Relaxed structures from a DFT study of Ti substituting for Si at the Σ9 (221)[1-10] symmetric tilt grain boundary in fluorite CoSi2

They can include metastable forms and reference structures, such as a clean host or a free molecule. Learned potentials proposed many of the starting structures, and made any amorphous part.

A periodic cell (Co84Si167Ti), relaxed in r2SCAN with the first 42 atoms held:
252
Lattice="11.276 0 0 0 11.276 0 0 0 24.9794" pbc="T T T"
Si 0.94 6.16 0.242
Si 4.698 6.16 0.242
Si 8.457 6.16 0.242
Co 2.819 4.987 0.597
Co 6.578 4.987 0.597
Co 10.336 4.987 0.597
Si 0.94 3.656 0.816
Si 4.698 3.656 0.816
Si 8.457 3.656 0.816
Si 2.819 9.243 1.074
Si 6.578 9.243 1.074
Si 10.336 9.243 1.074
Co 0.94 8.095 1.354
Co 4.698 8.095 1.354
Co 8.457 8.095 1.354
Si 2.819 6.859 1.876
Si 6.578 6.859 1.876
Si 10.336 6.859 1.876
Si 0.94 1.265 1.994
Si 4.698 1.265 1.994
Si 8.457 1.265 1.994
Si 0.94 6.903 22.986
Si 4.698 6.903 22.986
Si 8.457 6.903 22.986
Si 2.819 1.221 23.104
Si 6.578 1.221 23.104
Si 10.336 1.221 23.104
Co 0.94 2.457 23.626
Co 4.698 2.457 23.626
Co 8.457 2.457 23.626
Si 2.819 3.605 23.905
Si 6.578 3.605 23.905
Si 10.336 3.605 23.905
Si 0.94 9.294 24.164
Si 4.698 9.294 24.164
Si 8.457 9.294 24.164
Co 2.819 10.625 24.382
Co 6.578 10.625 24.382
Co 10.336 10.625 24.382
Si 0.94 0.522 24.738
Si 4.698 0.522 24.738
Si 8.457 0.522 24.738
Co 2.82 0 2.106
Co 6.579 -0.001 2.104
Co 10.34 11.274 2.11
Si 2.821 4.373 2.747
Si 6.581 4.366 2.744
Si 10.339 4.369 2.744
Si 0.943 9.975 2.719
Si 4.701 9.976 2.714
Si 8.461 9.977 2.718
Co 0.943 3.126 3.112
Co 4.7 3.125 3.115
Co 8.461 3.124 3.114
Si 2.822 1.86 3.581
Si 6.581 1.858 3.583
Si 10.341 1.857 3.587
Si 0.944 7.479 3.614
Si 4.705 7.477 3.612
Si 8.462 7.478 3.613
Co 2.825 6.247 4.08
Co 6.587 6.238 4.073
Co 10.339 6.241 4.075
Si 2.827 10.638 4.408
Si 6.587 10.643 4.409
Si 10.344 10.641 4.413
Si 0.947 4.979 4.512
Si 4.704 4.978 4.516
Si 8.465 4.972 4.519
Co 0.949 9.39 4.883
Co 4.71 9.391 4.876
Co 8.466 9.392 4.883
Si 0.949 2.491 5.355
Si 4.71 2.492 5.359
Si 8.469 2.483 5.356
Si 2.83 8.127 5.393
Si 6.588 8.126 5.372
Si 10.346 8.126 5.378
Co 2.829 1.226 5.766
Co 6.59 1.227 5.77
Co 10.35 1.226 5.777
Si 8.47 11.249 6.233
Si 0.953 11.251 6.226
Si 4.71 11.254 6.215
Si 2.833 5.602 6.278
Si 6.597 5.567 6.262
Si 10.346 5.571 6.264
Co 0.956 4.325 6.735
Co 4.71 4.327 6.743
Co 8.475 4.303 6.747
Si 0.951 8.723 7.09
Si 4.723 8.723 7.079
Si 8.474 8.718 7.091
Si 2.834 3.061 7.16
Si 6.589 3.055 7.178
Si 10.36 3.055 7.185
Co 6.593 7.448 7.573
Co 10.355 7.45 7.581
Co 2.842 7.487 7.62
Si 2.834 0.585 7.987
Si 6.596 0.589 7.996
Si 10.357 0.593 8.005
Si 0.967 6.204 8.046
Si 4.718 6.204 8.054
Si 8.474 6.19 8.051
Co 0.949 10.603 8.417
Co 4.721 10.602 8.399
Co 8.482 10.608 8.431
Si 6.61 9.359 8.826
Si 0.975 3.694 8.925
Si 4.709 3.701 8.936
Si 8.48 3.652 8.943
Si 10.339 9.345 8.855
Si 2.842 9.389 8.894
Co 2.838 2.401 9.427
Co 6.563 2.405 9.452
Co 10.399 2.403 9.471
Si 6.597 6.831 9.73
Si 10.352 6.828 9.736
Si 4.701 1.146 9.834
Si 8.474 1.186 9.797
Si 2.872 6.917 9.76
Si 0.987 1.143 9.87
Co 8.472 5.544 10.321
Co 1.019 5.593 10.335
Co 4.686 5.617 10.381
Si 2.853 4.278 10.511
Si 6.573 4.319 10.506
Si 10.389 4.336 10.499
Si 0.905 9.961 10.54
Si 4.771 9.959 10.54
Si 8.486 9.946 10.612
Co 6.603 8.714 11.042
Co 10.383 8.693 11.101
Si 1.051 7.587 11.282
Co 2.83 9.076 11.341
Si 8.467 7.563 11.363
Si 4.673 7.665 11.391
Si 6.511 1.784 11.713
Si 10.434 1.799 11.723
Si 2.837 1.902 11.713
Co 8.477 0.52 11.95
Co 4.506 0.337 12.005
Co 1.216 0.274 12.066
Si 6.576 10.6 12.232
Si 10.351 10.622 12.238
Si 10.363 5.043 12.726
Si 2.812 5.119 12.694
Si 6.531 5.057 12.725
Co 8.42 6.183 13.052
Co 0.956 6.309 13.06
Co 4.693 6.284 13.064
Si 10.203 7.458 13.278
Si 2.918 7.629 13.266
Si 6.596 7.59 13.28
Si 2.966 10.418 13.347
Ti 0.807 9.068 13.366
Si 1 1.937 13.543
Si 4.662 1.934 13.542
Si 8.454 1.996 13.56
Co 6.528 3.092 13.803
Co 10.395 3.086 13.801
Co 2.827 3.191 13.797
Si 8.453 4.327 14.329
Si 0.953 4.407 14.32
Si 4.696 4.403 14.338
Si 6.571 10.093 14.508
Si 10.274 10.213 14.576
Co 4.594 11.239 14.715
Co 1.116 11.266 14.72
Co 8.43 0.092 14.765
Si 6.515 1.282 15.24
Si 10.401 1.309 15.242
Si 8.461 6.907 15.183
Si 0.972 6.957 15.202
Si 4.665 6.997 15.184
Si 2.847 1.367 15.257
Co 2.787 8.466 15.394
Co 10.345 8.194 15.521
Co 6.596 8.154 15.574
Si 2.822 3.817 16.072
Si 6.556 3.801 16.072
Si 10.363 3.809 16.07
Si 4.733 9.418 16.093
Si 8.442 9.412 16.078
Si 0.901 9.455 16.126
Co 8.463 5.021 16.507
Co 0.969 5.097 16.507
Co 4.672 5.1 16.51
Si 10.325 6.315 16.944
Si 2.825 6.409 16.901
Si 0.963 0.674 16.963
Si 4.686 0.652 16.96
Si 8.446 0.683 16.977
Si 6.588 6.296 16.966
Co 2.827 1.946 17.415
Co 6.551 1.927 17.397
Co 10.354 1.926 17.392
Si 2.816 8.819 17.8
Si 6.58 8.772 17.836
Si 10.324 8.777 17.821
Si 0.945 3.205 17.864
Si 4.695 3.212 17.868
Si 8.453 3.161 17.869
Co 0.926 10.046 18.282
Co 4.7 10.033 18.278
Co 8.455 10.038 18.262
Si 2.82 0.031 18.715
Si 6.574 0.028 18.712
Si 10.328 0.034 18.711
Si 0.939 5.67 18.733
Si 4.699 5.669 18.738
Si 8.457 5.656 18.72
Co 2.817 6.941 19.148
Co 6.58 6.911 19.197
Co 10.333 6.917 19.182
Si 6.573 2.545 19.606
Si 10.338 2.547 19.605
Si 2.82 2.559 19.621
Si 0.933 8.183 19.621
Si 4.703 8.178 19.624
Si 8.454 8.178 19.622
Co 0.936 3.812 20.09
Co 4.7 3.812 20.096
Co 8.457 3.798 20.089
Si 2.817 5.066 20.54
Si 0.938 10.659 20.495
Si 4.696 10.657 20.492
Si 8.455 10.654 20.484
Si 6.581 5.047 20.564
Si 10.332 5.052 20.556
Co 2.817 0.649 20.907
Co 6.576 0.646 20.908
Co 10.334 0.647 20.907
Si 0.936 1.886 21.361
Si 4.698 1.884 21.361
Si 8.455 1.879 21.362
Si 2.818 7.518 21.377
Si 6.579 7.516 21.397
Si 10.335 7.516 21.389
Co 0.939 8.776 21.868
Co 4.697 8.776 21.869
Co 8.457 8.777 21.87
Si 2.818 10.028 22.23
Si 6.576 10.029 22.229
Si 10.335 10.029 22.229
Si 0.939 4.354 22.262
Si 4.699 4.354 22.265
Si 8.457 4.351 22.261
Co 2.819 5.644 22.854
Co 6.579 5.645 22.876
Co 10.335 5.644 22.869

A periodic cell (Co84Si167Ti), relaxed in r2SCAN with the first 42 atoms held:
252
Lattice="11.276 0 0 0 11.276 0 0 0 24.9794" pbc="T T T"
Si 0.94 6.16 0.242
Si 4.698 6.16 0.242
Si 8.457 6.16 0.242
Co 2.819 4.987 0.597
Co 6.578 4.987 0.597
Co 10.336 4.987 0.597
Si 0.94 3.656 0.816
Si 4.698 3.656 0.816
Si 8.457 3.656 0.816
Si 2.819 9.243 1.074
Si 6.578 9.243 1.074
Si 10.336 9.243 1.074
Co 0.94 8.095 1.354
Co 4.698 8.095 1.354
Co 8.457 8.095 1.354
Si 2.819 6.859 1.876
Si 6.578 6.859 1.876
Si 10.336 6.859 1.876
Si 0.94 1.265 1.994
Si 4.698 1.265 1.994
Si 8.457 1.265 1.994
Si 0.94 6.903 22.986
Si 4.698 6.903 22.986
Si 8.457 6.903 22.986
Si 2.819 1.221 23.104
Si 6.578 1.221 23.104
Si 10.336 1.221 23.104
Co 0.94 2.457 23.626
Co 4.698 2.457 23.626
Co 8.457 2.457 23.626
Si 2.819 3.605 23.905
Si 6.578 3.605 23.905
Si 10.336 3.605 23.905
Si 0.94 9.294 24.164
Si 4.698 9.294 24.164
Si 8.457 9.294 24.164
Co 2.819 10.625 24.382
Co 6.578 10.625 24.382
Co 10.336 10.625 24.382
Si 0.94 0.522 24.738
Si 4.698 0.522 24.738
Si 8.457 0.522 24.738
Co 2.819 0.006 2.124
Co 6.579 0.005 2.104
Co 10.335 0.005 2.11
Si 0.938 9.992 2.717
Si 4.698 9.991 2.714
Si 8.456 9.989 2.718
Si 2.817 4.389 2.75
Si 6.576 4.391 2.751
Si 10.333 4.391 2.751
Co 0.937 3.137 3.112
Co 4.696 3.137 3.111
Co 8.456 3.139 3.11
Si 2.817 1.88 3.602
Si 6.578 1.877 3.582
Si 10.334 1.877 3.59
Si 0.935 7.524 3.619
Si 4.698 7.522 3.619
Si 8.455 7.517 3.618
Co 2.816 6.286 4.072
Co 6.575 6.283 4.072
Co 10.333 6.285 4.073
Si 2.817 10.703 4.438
Si 6.58 10.685 4.416
Si 10.332 10.689 4.423
Si 0.937 5.02 4.482
Si 4.696 5.019 4.485
Si 8.454 5.016 4.493
Co 0.936 9.45 4.889
Co 4.699 9.45 4.883
Co 8.456 9.436 4.89
Si 0.931 2.545 5.359
Si 4.702 2.539 5.357
Si 8.453 2.539 5.358
Si 2.818 8.197 5.357
Si 6.572 8.184 5.371
Si 10.337 8.184 5.373
Co 2.815 1.302 5.831
Co 6.578 1.272 5.782
Co 10.331 1.278 5.797
Si 0.936 0.032 6.246
Si 4.696 0.03 6.24
Si 8.455 0.016 6.258
Si 2.818 5.669 6.266
Si 6.572 5.666 6.268
Si 10.326 5.671 6.27
Co 0.924 4.407 6.697
Co 4.698 4.395 6.701
Co 8.453 4.4 6.716
Si 6.577 3.134 7.141
Si 0.943 8.843 7.115
Si 8.453 8.8 7.11
Si 4.694 8.851 7.111
Si 10.321 3.138 7.156
Si 2.814 3.18 7.178
Co 2.826 7.584 7.563
Co 6.55 7.566 7.579
Co 10.353 7.564 7.586
Si 6.587 0.657 8.014
Si 10.323 0.676 8.035
Si 0.962 6.311 8.014
Si 4.684 6.291 8.017
Si 8.444 6.322 7.999
Si 2.822 0.77 8.078
Co 0.966 10.734 8.471
Co 4.67 10.739 8.468
Co 8.461 10.658 8.471
Si 0.897 3.816 8.852
Si 4.731 3.78 8.886
Si 8.44 3.773 8.901
Si 6.554 9.439 8.905
Si 10.36 9.446 8.908
Si 2.82 9.454 8.905
Co 6.592 2.515 9.404
Co 10.342 2.555 9.457
Co 2.783 2.829 9.585
Si 6.514 6.92 9.736
Si 10.4 6.946 9.735
Si 2.845 7.004 9.721
Si 0.968 1.319 9.776
Si 8.457 1.267 9.796
Si 4.661 1.359 9.794
Co 8.429 5.729 10.21
Co 1.115 5.626 10.258
Co 4.593 5.602 10.26
Si 10.273 4.574 10.402
Si 6.57 4.455 10.469
Si 4.693 10.039 10.639
Si 8.452 9.964 10.649
Si 0.951 10.043 10.658
Co 6.526 8.729 11.172
Co 10.393 8.721 11.177
Co 2.825 8.826 11.18
Si 0.997 7.572 11.435
Si 4.66 7.572 11.435
Si 8.451 7.633 11.415
Ti 0.805 3.429 11.612
Si 2.967 4.775 11.625
Si 10.2 1.818 11.701
Si 2.915 1.99 11.713
Si 6.593 1.951 11.7
Co 8.417 0.543 11.928
Co 4.688 0.644 11.914
Co 0.953 0.669 11.918
Si 6.527 10.693 12.251
Si 10.36 10.678 12.251
Si 2.808 10.754 12.282
Si 6.576 4.962 12.744
Si 10.351 4.984 12.739
Co 1.219 5.907 12.91
Co 4.506 5.974 12.972
Co 8.477 6.158 13.028
Si 6.51 7.422 13.264
Si 10.432 7.437 13.256
Si 2.837 7.539 13.266
Si 8.467 1.925 13.615
Si 4.673 2.026 13.587
Co 2.829 3.438 13.636
Si 1.05 1.949 13.695
Co 6.602 3.076 13.935
Co 10.383 3.056 13.877
Si 0.904 4.323 14.438
Si 4.77 4.321 14.438
Si 8.485 4.308 14.366
Si 2.854 9.917 14.467
Si 6.575 9.958 14.472
Si 10.39 9.976 14.48
Co 1.02 11.232 14.645
Co 4.686 11.255 14.6
Co 8.473 11.183 14.661
Si 0.987 6.782 15.106
Si 4.701 6.784 15.142
Si 6.597 1.194 15.249
Si 10.353 1.191 15.243
Si 2.872 1.279 15.219
Si 8.475 6.825 15.179
Co 6.563 8.042 15.525
Co 10.4 8.041 15.506
Co 2.837 8.038 15.551
Si 4.709 9.338 16.044
Si 8.479 9.289 16.036
Si 10.339 3.709 16.123
Si 2.842 3.752 16.084
Si 0.975 9.332 16.055
Si 6.61 3.721 16.151
Co 8.481 4.971 16.547
Co 0.948 4.966 16.561
Co 4.72 4.965 16.579
Si 0.967 0.566 16.934
Si 4.718 0.565 16.925
Si 8.474 0.553 16.928
Si 2.833 6.223 16.993
Si 6.595 6.228 16.984
Si 10.356 6.232 16.975
Co 6.592 1.811 17.407
Co 10.355 1.813 17.398
Co 2.842 1.85 17.359
Si 2.834 8.698 17.817
Si 6.589 8.693 17.799
Si 10.36 8.693 17.792
Si 0.951 3.086 17.889
Si 4.722 3.086 17.9
Si 8.473 3.08 17.888
Co 8.474 9.94 18.232
Co 0.956 9.963 18.244
Co 4.71 9.964 18.236
Si 8.47 5.612 18.744
Si 2.833 11.24 18.702
Si 6.596 11.204 18.718
Si 10.346 11.209 18.715
Si 0.953 5.615 18.752
Si 4.71 5.617 18.762
Co 2.829 6.865 19.214
Co 6.59 6.866 19.209
Co 10.349 6.865 19.202
Si 2.831 2.49 19.586
Si 6.589 2.489 19.607
Si 10.346 2.489 19.601
Si 0.949 8.13 19.625
Si 4.71 8.13 19.622
Si 8.468 8.122 19.625
Co 0.949 3.753 20.096
Co 4.71 3.753 20.104
Co 8.466 3.754 20.096
Si 0.947 10.617 20.466
Si 4.704 10.616 20.461
Si 8.465 10.61 20.459
Si 2.827 5 20.572
Si 6.587 5.006 20.571
Si 10.344 5.004 20.566
Co 2.825 0.609 20.899
Co 6.586 0.6 20.906
Co 10.34 0.604 20.905
Si 0.944 1.84 21.365
Si 4.705 1.839 21.367
Si 8.462 1.839 21.366
Si 2.822 7.499 21.399
Si 6.582 7.497 21.396
Si 10.341 7.496 21.392
Co 0.943 8.764 21.868
Co 4.7 8.764 21.866
Co 8.461 8.763 21.866
Si 2.821 10.011 22.233
Si 6.58 10.004 22.237
Si 10.339 10.006 22.236
Si 0.944 4.338 22.261
Si 4.701 4.339 22.265
Si 8.461 4.34 22.261
Co 2.82 5.638 22.874
Co 6.579 5.638 22.875
Co 10.339 5.637 22.87

A periodic cell (Co84Si167Ti), relaxed in r2SCAN with the first 42 atoms held:
252
Lattice="11.276 0 0 0 11.276 0 0 0 24.9794" pbc="T T T"
Si 0.94 6.16 0.242
Si 4.698 6.16 0.242
Si 8.457 6.16 0.242
Co 2.819 4.987 0.597
Co 6.578 4.987 0.597
Co 10.336 4.987 0.597
Si 0.94 3.656 0.816
Si 4.698 3.656 0.816
Si 8.457 3.656 0.816
Si 2.819 9.243 1.074
Si 6.578 9.243 1.074
Si 10.336 9.243 1.074
Co 0.94 8.095 1.354
Co 4.698 8.095 1.354
Co 8.457 8.095 1.354
Si 2.819 6.859 1.876
Si 6.578 6.859 1.876
Si 10.336 6.859 1.876
Si 0.94 1.265 1.994
Si 4.698 1.265 1.994
Si 8.457 1.265 1.994
Si 0.94 6.903 22.986
Si 4.698 6.903 22.986
Si 8.457 6.903 22.986
Si 2.819 1.221 23.104
Si 6.578 1.221 23.104
Si 10.336 1.221 23.104
Co 0.94 2.457 23.626
Co 4.698 2.457 23.626
Co 8.457 2.457 23.626
Si 2.819 3.605 23.905
Si 6.578 3.605 23.905
Si 10.336 3.605 23.905
Si 0.94 9.294 24.164
Si 4.698 9.294 24.164
Si 8.457 9.294 24.164
Co 2.819 10.625 24.382
Co 6.578 10.625 24.382
Co 10.336 10.625 24.382
Si 0.94 0.522 24.738
Si 4.698 0.522 24.738
Si 8.457 0.522 24.738
Co 2.819 11.272 2.109
Co 6.578 11.272 2.107
Co 10.338 11.272 2.108
Si 2.82 4.363 2.743
Si 6.578 4.362 2.743
Si 10.336 4.362 2.743
Si 0.941 9.973 2.723
Si 4.699 9.974 2.722
Si 8.459 9.974 2.722
Co 0.941 3.121 3.117
Co 4.699 3.119 3.117
Co 8.457 3.119 3.118
Si 2.82 1.849 3.589
Si 6.579 1.846 3.591
Si 10.338 1.849 3.589
Si 0.941 7.473 3.613
Si 4.699 7.473 3.612
Si 8.459 7.474 3.612
Co 2.821 6.238 4.072
Co 6.579 6.237 4.071
Co 10.337 6.238 4.072
Si 2.823 10.631 4.413
Si 6.581 10.626 4.412
Si 10.339 10.632 4.412
Si 0.941 4.972 4.513
Si 4.701 4.971 4.509
Si 8.458 4.971 4.509
Co 0.943 9.382 4.889
Co 4.701 9.381 4.886
Co 8.462 9.382 4.886
Si 0.944 2.48 5.359
Si 4.705 2.469 5.358
Si 8.459 2.469 5.359
Si 2.821 8.118 5.384
Si 6.582 8.12 5.38
Si 10.341 8.119 5.384
Co 2.823 1.21 5.777
Co 6.583 1.197 5.78
Co 10.342 1.21 5.777
Si 0.945 11.234 6.244
Si 2.825 5.568 6.259
Si 6.583 5.565 6.259
Si 10.341 5.569 6.26
Si 4.699 11.226 6.253
Si 8.467 11.227 6.254
Co 0.945 4.32 6.741
Co 4.703 4.312 6.73
Co 8.464 4.312 6.731
Si 6.584 3.044 7.149
Si 0.946 8.706 7.098
Si 4.701 8.7 7.094
Si 8.467 8.7 7.095
Si 2.822 3.051 7.153
Si 10.345 3.05 7.154
Co 2.827 7.434 7.588
Co 6.585 7.439 7.58
Co 10.342 7.435 7.589
Si 6.586 0.535 8.001
Si 2.821 0.57 8.003
Si 10.352 0.57 8.003
Si 0.947 6.188 8.072
Si 4.71 6.182 8.066
Si 8.461 6.182 8.067
Co 0.949 10.582 8.441
Co 4.677 10.556 8.453
Co 8.497 10.557 8.453
Si 6.588 9.348 8.85
Si 0.948 3.713 8.935
Si 4.712 3.667 8.915
Si 8.461 3.667 8.916
Si 2.805 9.306 8.906
Si 10.369 9.307 8.906
Co 2.811 2.418 9.412
Co 6.587 2.39 9.39
Co 10.364 2.418 9.412
Si 2.827 6.814 9.743
Si 6.587 6.833 9.739
Si 10.347 6.815 9.742
Si 0.95 1.153 9.82
Si 4.701 1.162 9.778
Si 8.475 1.163 9.778
Co 4.729 5.541 10.361
Co 8.444 5.542 10.361
Co 0.948 5.617 10.432
Si 2.835 4.296 10.488
Si 6.587 4.257 10.505
Si 10.337 4.296 10.488
Si 0.951 9.948 10.601
Si 4.647 9.911 10.625
Si 8.53 9.912 10.625
Co 6.589 8.733 11.07
Co 2.645 8.565 11.192
Co 10.532 8.566 11.191
Si 4.696 7.577 11.362
Si 8.482 7.577 11.362
Si 6.589 1.844 11.681
Si 2.808 1.865 11.686
Si 10.371 1.865 11.686
Co 4.687 0.507 11.928
Co 8.491 0.508 11.928
Co 0.951 0.488 12.006
Si 2.862 10.584 12.235
Si 6.589 10.627 12.233
Si 10.316 10.584 12.235
Si 2.793 5.175 12.627
Si 10.398 5.175 12.627
Si 6.595 5.106 12.689
Co 0.957 6.533 12.798
Co 4.737 6.262 13.081
Co 8.45 6.262 13.081
Si 2.945 7.556 13.315
Si 6.593 7.619 13.291
Si 10.24 7.555 13.314
Ti 0.952 9.175 13.306
Si 4.693 2.033 13.513
Si 8.493 2.034 13.514
Si 0.954 2.061 13.548
Co 2.816 3.243 13.758
Co 6.592 3.162 13.781
Co 10.368 3.244 13.758
Si 0.955 4.545 14.215
Si 4.725 4.409 14.338
Si 8.457 4.409 14.338
Si 6.592 10.11 14.51
Si 2.882 10.232 14.569
Si 10.3 10.234 14.57
Co 4.738 0.11 14.708
Co 8.444 0.111 14.709
Co 0.953 0.148 14.764
Si 0.954 6.937 15.11
Si 2.843 1.404 15.22
Si 6.59 1.363 15.24
Si 10.338 1.404 15.22
Si 4.706 6.958 15.21
Si 8.48 6.959 15.209
Co 2.786 8.234 15.527
Co 10.396 8.235 15.527
Co 6.592 8.187 15.58
Si 10.354 3.838 16.05
Si 2.829 3.838 16.05
Si 6.591 3.822 16.068
Si 4.716 9.448 16.066
Si 8.464 9.448 16.067
Si 0.952 9.494 16.118
Co 0.953 5.087 16.44
Co 4.701 5.066 16.523
Co 8.479 5.067 16.522
Si 2.827 6.346 16.941
Si 10.351 6.346 16.941
Si 0.951 0.724 16.982
Si 4.718 0.692 16.951
Si 8.46 0.693 16.952
Si 6.588 6.318 16.974
Co 2.84 1.965 17.393
Co 6.588 1.954 17.408
Co 10.336 1.966 17.393
Si 0.949 3.223 17.846
Si 2.825 8.801 17.828
Si 6.588 8.79 17.843
Si 10.35 8.801 17.827
Si 4.712 3.203 17.879
Si 8.461 3.203 17.879
Co 0.948 10.075 18.279
Co 4.704 10.052 18.255
Co 8.469 10.053 18.255
Si 6.585 0.041 18.703
Si 2.834 0.057 18.701
Si 10.336 0.058 18.702
Si 0.948 5.677 18.691
Si 4.706 5.677 18.736
Si 8.465 5.677 18.736
Co 2.822 6.931 19.181
Co 6.585 6.927 19.203
Co 10.348 6.931 19.181
Si 2.826 2.561 19.607
Si 6.582 2.556 19.616
Si 10.34 2.561 19.607
Si 0.945 8.198 19.615
Si 4.703 8.194 19.616
Si 8.464 8.193 19.616
Co 0.944 3.823 20.077
Co 4.705 3.817 20.1
Co 8.46 3.817 20.099
Si 0.943 10.667 20.497
Si 4.7 10.661 20.481
Si 8.461 10.661 20.481
Si 2.821 5.064 20.554
Si 6.581 5.06 20.568
Si 10.341 5.064 20.554
Co 6.58 0.649 20.905
Co 2.821 0.656 20.903
Co 10.338 0.656 20.904
Si 0.941 1.896 21.354
Si 4.7 1.888 21.36
Si 8.458 1.888 21.36
Si 2.82 7.521 21.39
Si 6.58 7.523 21.401
Si 10.34 7.521 21.39
Co 0.941 8.781 21.869
Co 4.697 8.78 21.868
Co 8.46 8.78 21.868
Si 2.82 10.036 22.226
Si 6.578 10.032 22.226
Si 10.336 10.036 22.226
Si 0.941 4.357 22.257
Si 4.699 4.357 22.268
Si 8.459 4.356 22.268
Co 2.82 5.646 22.872
Co 6.579 5.648 22.885
Co 10.337 5.646 22.871
